With r2SCAN+rVV10, we obtain for a surface Ge atom (bonded to H and 3 Ge; 1.6 Å below the adsorbate-free surface's top heavy atom) beside reacted SiH2I2 (split into H3IO2Si (with H2O2 from the slab, with no bond to the surface), H (on Ge) and I (on Ge)) on (OH + H)/Ge(100)-(2×1) (one pair per dimer, all OH on one side of the row) (adsorbed at an areal density of 0.78/nm²) (remark: other products may be lower) a Ge-H bond distance of 1.53 Å, a minimum Ge–Ge bond length of 2.44 Å and a largest bonded Ge–Ge distance of 2.48 Å.